{"formula": "OH-terminated α-cristobalite SiO₂(101) bearing 4.9 single Si–OH groups per square nanometer", "case": "C atom (in C2H7NOSb; bonded to 3 H and N; C-N 1.47 Å) of the adsorbed product of the step O-Sb(NMe2)2* + H2O → O-Sb(NMe2)(OH)* + HNMe2 (earlier: Sb(NMe2)3 binds at O-H and loses NMe2 as HNMe2), coverage 0.61 per nm²", "xc": "HSE06 ΔSCF on r2SCAN+rVV10 geometries", "remark": "its lab check passed, but had no case like this; the product may have lower forms; less sure, as electrons probably drifted into a level that the hole pulls down", "binding energy E_b of the carbon 1s level with respect to the vacuum level of the surface without adsorbates (calibrated to one measured line) [eV]": 291.90}
{"formula": "hydroxylated α-Al2O3(0001), with 15.3 bridging OH per nm²", "case": "C atom (in a molecule with no bond to the surface; bonded to 3 H and N; one of 6 alike) of intact adsorbed ZrCp(NMe2)3, coverage 0.73 per nm²", "xc": "HSE06 ΔSCF on r2SCAN+rVV10 geometries", "remark": "its lab check passed, but had no case like this", "binding energy E_b of the carbon 1s level with respect to the vacuum level of the surface without adsorbates (calibrated to one measured line) [eV]": 289.58}
{"formula": "clean (101) face of TiO₂ in the anatase structure", "case": "C atom (bonded to 3 H and C) of intact adsorbed BuSH, coverage 0.86 per nm²", "xc": "r2SCAN ΔSCF on r2SCAN+rVV10 geometries", "remark": "its lab check passed, but had no case like this", "binding energy E_b of the carbon 1s level with respect to the vacuum level of the surface without adsorbates (calibrated to one measured line) [eV]": 290.10}
{"formula": "surface-hydroxylated bixbyite-structured In₂O₃(111) bearing 3.4 bridge-bonded OH per nm²", "case": "C atom (in C12H33HfN4; bonded to 2 H, N and C; C-N 1.49 Å, C-C 1.52 Å; one of 2 alike) of reacted Hf(NEtMe)4 (turned into C12H33HfN4 (with H from the slab, on O)), coverage 0.56 per nm²", "xc": "r2SCAN ΔSCF on r2SCAN+rVV10 geometries", "remark": "its lab check passed, but had no case like this; other products may be lower", "binding energy E_b of the carbon 1s level with respect to the vacuum level of the surface without adsorbates (calibrated to one measured line) [eV]": 290.39}
{"formula": "clean Pt(111)", "case": "C atom (in C4H10AlO; bonded to 3 H and C; one of 2 alike) of the adsorbed product of the step AlMe2(OiPr) → AlMe(OiPr)* + Me*, coverage 0.94 per nm²", "xc": "RPBE ΔSCF on r2SCAN+rVV10 geometries", "remark": "its lab check passed, but had no case like this; the program warned about the relaxation's electronic state; the product may have lower forms", "C 1s binding energy (referenced to the Fermi level, calibrated to one measured line) [eV]": 284.04}
{"formula": "clean Rh(111)", "case": "C atom (in C4CrO4; bonded to O and Cr, and to 2 Rh of the surface) of reacted Cr(CO)6 (split into C4CrO4 (on Rh) and 2 × CO (on Rh)), coverage 1.01 per nm²", "xc": "RPBE ΔSCF on r2SCAN+rVV10 geometries", "remark": "its lab check passed, but had no case like this; other products may be lower", "C 1s binding energy (referenced to the Fermi level, calibrated to one measured line) [eV]": 285.10}
{"formula": "bare Ge(100) slab with p(2×2) dimer buckling", "case": "C atom (bonded to 2 F and C, and to Ge of the surface; C-F 1.36 to 1.37 Å, C-C 1.50 Å, C-surface Ge 2.03 Å) of intact adsorbed hexafluorobutadiene, coverage 0.78 per nm²", "xc": "r2SCAN ΔSCF on r2SCAN+rVV10 geometries", "remark": "its lab check passed, but had no case like this", "binding energy E_b of the carbon 1s level with respect to the vacuum level of the surface without adsorbates (calibrated to one measured line) [eV]": 293.47}
{"formula": "clean W(110)", "case": "C atom (bonded to 2 H and C, and to 2 W of the surface) of intact adsorbed C2H4, coverage 0.88 per nm²", "xc": "PBEsol ΔSCF on r2SCAN+rVV10 geometries", "remark": "its lab check passed, but had no case like this", "C 1s binding energy (referenced to the Fermi level, calibrated to one measured line) [eV]": 284.25}
{"formula": "pristine β-Si₃N₄(0001)", "case": "C atom (bonded to H and 2 C; C-C 1.38 to 1.42 Å) of intact adsorbed HfCp(NMe2)3, coverage 0.67 per nm²", "xc": "PBEsol ΔSCF on r2SCAN+rVV10 geometries", "remark": "its lab check passed, but had no case like this; the surface is metastable, as it has a lower form; partly dissociated, with a bond stretched by over 18%; at best metastable, as a reacted form is lower; less sure, as electrons probably drifted into a level that the hole pulls down", "binding energy E_b of the carbon 1s level with respect to the vacuum level of the surface without adsorbates (calibrated to one measured line) [eV]": 290.42}
{"formula": "ZrO₂(1̄11) (monoclinic, hydroxylated, bridging OH at 4.5 nm⁻²)", "case": "C atom (bonded to 3 H and N; the lower in binding energy of 2 such) of intact adsorbed 1,3-dimethylimidazol-2-ylidene, coverage 0.75 per nm²", "xc": "r2SCAN ΔSCF on r2SCAN+rVV10 geometries", "remark": "its lab check passed, but had no case like this; a bond of the surface opens", "binding energy E_b of the carbon 1s level with respect to the vacuum level of the surface without adsorbates (calibrated to one measured line) [eV]": 290.91}
{"formula": "monoclinic HfO₂(1̄11) hydroxylated to 2.3 bridged and 2.3 terminal OH groups/nm²", "case": "C atom (in C8H24N4Ta; bonded to 3 H and N; one of 8 alike) of the adsorbed product of the step O-H* + Ta(NMe2)5 → O-Ta(NMe2)4* + HNMe2, coverage 0.76 per nm²", "xc": "r2SCAN ΔSCF on r2SCAN+rVV10 geometries", "remark": "its lab check passed, but had no case like this; the product may have lower forms", "binding energy E_b of the carbon 1s level with respect to the vacuum level of the surface without adsorbates (calibrated to one measured line) [eV]": 290.72}
{"formula": "bare Cu2O(111)", "case": "C atom (in C2F3O2; bonded to 2 O and C) of reacted CF3COOH (split into C2F3O2 (on Cu) and H (on O)), coverage 0.81 per nm²", "xc": "r2SCAN ΔSCF on r2SCAN+rVV10 geometries", "remark": "its lab check passed, but had no case like this; another termination may be more stable; the surface is metastable, as it has a lower form; includes a rearrangement of the slab; other products may be lower; less sure, as electrons probably drifted into a level that the hole pulls down", "binding energy E_b of the carbon 1s level with respect to the vacuum level of the surface without adsorbates (calibrated to one measured line) [eV]": 293.03}
{"formula": "Si(100)-(2×1):H with H–Si–Si–H dimers", "case": "C atom (in C5H12CuNO; bonded to 3 H and C) of the adsorbed product of the step Si-H* + Cu(dmap)2 → Si-Cu(dmap)* + Hdmap (dmap = 1-dimethylamino-2-propoxo), coverage 0.85 per nm²", "xc": "PBEsol ΔSCF on r2SCAN+rVV10 geometries", "remark": "its lab check passed, but had no case like this; the product may have lower forms", "binding energy E_b of the carbon 1s level with respect to the vacuum level of the surface without adsorbates (calibrated to one measured line) [eV]": 289.23}
{"formula": "bare TiN(100)", "case": "C atom (in CH3; bonded to 3 H, and to Ti of the surface) of the adsorbed product of the step AlMe2(OiPr) → AlMe(OiPr)* + Me*, coverage 0.86 per nm²", "xc": "r2SCAN ΔSCF on r2SCAN+rVV10 geometries", "remark": "its lab check passed, but had no case like this; the program warned about the relaxation's electronic state; the product may have lower forms; the hole is probably overscreened in this small cell", "C 1s binding energy (referenced to the Fermi level, calibrated to one measured line) [eV]": 283.22}